Calculated properties

AlF32GeLiMgZn12 (P1) by HSE06 → bandgap calculated with spin–orbit coupling (SOC) 4.92 eV
Ag7Al7Te32Tl2Zn16 (Cmm2) by HSEsol → bandgap calculated with spin–orbit coupling (SOC) 0.90 eV, density 5.70 g/cm^3, signed distance to the hull of all other phases (positive above) 31 meV/atom
MoO76Ta14TeW13 (R3) by HSE06 → bandgap calculated with spin–orbit coupling (SOC) 2.08 eV
F18Ga3Li5Pb (P321) by HSE06 → bandgap calculated with spin–orbit coupling (SOC) 4.36 eV
Li2GaAlSi4As8 (P-4) by HSE06 → bandgap calculated with spin–orbit coupling (SOC) 1.37 eV
Ag15Ir15Pd2S32 (Pm) by r2SCANh → bandgap calculated with spin–orbit coupling (SOC) 1.07 eV, signed distance to the hull of all other phases (positive above) 19 meV/atom
Cd15Ge8P32PbSi8 (P-4) by r2SCANh → bandgap calculated with spin–orbit coupling (SOC) 1.01 eV
Mg15N24PbSb8 (P1) by r2SCANh → bandgap calculated with spin–orbit coupling (SOC) 1.39 eV, density 4.74 g/cm^3, signed distance to the hull of all other phases (positive above) 67 meV/atom
In15PbS16Se8 (Pm) by HSEsol → bandgap calculated with spin–orbit coupling (SOC) 1.22 eV, density 4.19 g/cm^3, signed distance to the hull of all other phases (positive above) 74 meV/atom
Ca8O31Ta16 (Pm) by HSE06 → bandgap calculated with spin–orbit coupling (SOC) 1.69 eV
BaCs2O8Rb2SrTh2 (C2/m) by HSE06 → bandgap calculated with spin–orbit coupling (SOC) 3.74 eV
GaO12Ti3Tl9 (P1) by HSEsol → bandgap calculated with spin–orbit coupling (SOC) 2.10 eV, density 7.92 g/cm^3, signed distance to the hull of all other phases (positive above) 18 meV/atom
Mg12Cd5SnSe6S12 (Cm) by HSEsol → bandgap calculated with spin–orbit coupling (SOC) 1.84 eV, density 3.46 g/cm^3, signed distance to the hull of all other phases (positive above) 90 meV/atom
InMg11S8Se4 (P1) by r2SCANh → bandgap calculated with spin–orbit coupling (SOC) 1.55 eV, signed distance to the hull of all other phases (positive above) 77 meV/atom
Ca23HgSb8(BO3)8 (P-6m2) by r2SCANh → bandgap calculated with spin–orbit coupling (SOC) 1.62 eV, density 3.66 g/cm^3, signed distance to the hull of all other phases (positive above) 36 meV/atom
Ge15IrO48PSn7 (P1) by r2SCANh → bandgap calculated with spin–orbit coupling (SOC) 1.69 eV, signed distance to the hull of all other phases (positive above) 90 meV/atom
La5O12Y3 (Pm) by HSE06 → bandgap calculated with spin–orbit coupling (SOC) 4.94 eV, density 6.11 g/cm^3, signed distance to the hull of all other phases (positive above) 35 meV/atom
GaMg14NaS16 (I4/mmm) by HSE06 → bandgap calculated with spin–orbit coupling (SOC) 2.80 eV, density 2.78 g/cm^3, signed distance to the hull of all other phases (positive above) 29 meV/atom
Cs8Mg32Sb3As21 (P4/mmm) by HSE06 → bandgap calculated with spin–orbit coupling (SOC) 1.52 eV
CrMo2O10Ta (P21/m) by r2SCAN+U → bandgap calculated with spin–orbit coupling (SOC) 2.34 eV
BaC8F3K19N16O (Cm) by HSE06 → bandgap calculated with spin–orbit coupling (SOC) 4.53 eV
Al4F24InNa3Rb8 (Pm-3m) by HSE06 → bandgap calculated with spin–orbit coupling (SOC) 5.10 eV
CuMo14O77V13 (R3) by HSE06 → bandgap calculated with spin–orbit coupling (SOC) 0.79 eV
Ag12Ge6Hg5PdS24 (P1) by r2SCANh → bandgap calculated with spin–orbit coupling (SOC) 1.11 eV, signed distance to the hull of all other phases (positive above) 24 meV/atom
Ca8Ge15O40Ru (Pm) by r2SCANh → bandgap calculated with spin–orbit coupling (SOC) 1.74 eV, density 5.18 g/cm^3, signed distance to the hull of all other phases (positive above) 22 meV/atom
CrNb15Ni8O48 (P1) by r2SCANh → bandgap calculated with spin–orbit coupling (SOC) 1.99 eV, density 5.64 g/cm^3, signed distance to the hull of all other phases (positive above) 13 meV/atom
La12NaO24Sn2V (P1) by HSE06 → bandgap calculated with spin–orbit coupling (SOC) 1.95 eV
Bi8Ga14TiRuO36 (P1) by r2SCANh → bandgap calculated with spin–orbit coupling (SOC) 1.34 eV, density 7.16 g/cm^3, signed distance to the hull of all other phases (positive above) 22 meV/atom
Cu2HgZn3Al2Te8 (C2) by HSE06 → bandgap calculated with spin–orbit coupling (SOC) 1.53 eV
Al8O48RhY23 (P1) by HSE06 → bandgap calculated with spin–orbit coupling (SOC) 3.67 eV
CaHf8O17 (R3) by HSE06 → bandgap calculated with spin–orbit coupling (SOC) 6.13 eV